Calculated properties

InGaZnO₄ with an amorphous structure, O atom (bonded to 2 In and 2 Zn; 3.19 Å from the defect) at an O vacancy (charge +2; the missing O was bonded to 2 Ga and 1 Zn; nearest metals Ga at 2.3 Å, Zn at 2.6 Å, Ga at 3.0 Å, Ga at 3.4 Å and Zn at 3.4 Å)
functional: DFT (r2SCAN)
remark: not checked against measurements; a learned potential made the glass; without the cell's charged background, about 0.2 eV higher per unit of positive charge; with the core hole its sign may differ
initial-state chemical shift of the O 1s binding energy from its mean in the defect-free film: -0.51 eV
initial-state O 1s core-level shift (CLS) from the same atom's binding energy in the pristine structure: 0.00 eV